DFT results

With RPBE on rescaled rev-vdW-DF2 geometries, we obtain for the Si-terminated NiSi₂(111) slab with S substituted at one Si site 4.6 Å below the surface (remark: the same calculation in rev-vdW-DF2 missed its lab check on pure metals) an E_sub (S from H₂S(g) − H₂(g), Si to Si(s)) of 1.64 eV.